Ba3Pd4Ge2 (C2/m)
functional: r²SCAN
Bader partial charge averaged over Ba sites: 1.21 e
Bader partial charge averaged over Pd sites: -0.72 e
Bader partial charge averaged over Ge sites: -0.36 e

PtIn7GeO8 (F-43m)
functional: r²SCAN
Bader partial charge averaged over Pt sites: -1.42 e
Bader partial charge averaged over In sites: 1.36 e
Bader partial charge averaged over Ge sites: 2.41 e
Bader partial charge averaged over O sites: -1.31 e

Cs4AuHCl2 (P2/m)
functional: r2SCAN+rVV10
Bader partial charge averaged over Cs sites: 0.81 e
Bader partial charge averaged over Au sites: -0.78 e
Bader partial charge averaged over H sites: -0.78 e
Bader partial charge averaged over Cl sites: -0.85 e

Zn12Sn (I4/mmm)
functional: r²SCAN
Bader partial charge averaged over Zn sites: -0.02 e
Bader partial charge averaged over Sn sites: 0.29 e

Ni2RhCu5 (Pbam)
functional: r²SCAN
Bader partial charge averaged over Ni sites: 0.00 e
Bader partial charge averaged over Rh sites: -0.35 e
Bader partial charge averaged over Cu sites: 0.07 e

ZrGeO4 (I41/a)
functional: r²SCAN
Bader partial charge averaged over Zr sites: 2.74 e
Bader partial charge averaged over Ge sites: 2.52 e
Bader partial charge averaged over O sites: -1.32 e

Cr5Pt3 (Cmmm)
functional: r²SCAN
Bader partial charge averaged over Cr sites: 0.76 e
Bader partial charge averaged over Pt sites: -1.27 e

monoclinic UMo5O16
functional: r2SCAN+U
Bader partial charge averaged over U sites: 2.94 e
Bader partial charge averaged over Mo sites: 2.76 e
Bader partial charge averaged over O sites: -1.05 e

V3Fe (P4/mmm)
functional: r²SCAN
Bader partial charge averaged over V sites: 0.30 e
Bader partial charge averaged over Fe sites: -0.91 e

CoAsTe (P21/c)
functional: r²SCAN
Bader partial charge averaged over Co sites: 0.16 e
Bader partial charge averaged over As sites: -0.12 e
Bader partial charge averaged over Te sites: -0.04 e

Ba2CoTaO6 (I4/mmm)
functional: r2SCAN+U
Bader partial charge averaged over Ba sites: 1.59 e
Bader partial charge averaged over Co sites: 1.75 e
Bader partial charge averaged over Ta sites: 2.94 e
Bader partial charge averaged over O sites: -1.31 e

La2Cu7Al (P-4m2)
functional: r²SCAN
Bader partial charge averaged over La sites: 1.51 e
Bader partial charge averaged over Cu sites: -0.58 e
Bader partial charge averaged over Al sites: 1.05 e